Computed values

Tl3La2HoS6 in C2/m | r2SCAN+rVV10 (remark: 4f levels left out) | calculated E_g^dir: 2.24 eV | calculated E_g^SOC: 1.90 eV | calculated E_g^dir (with SOC): 2.19 eV
BaAuGe in P213 | r2SCAN meta-GGA | interband ε_2 at 3 eV: 18 | interband ε_2 at 5 eV: 5.2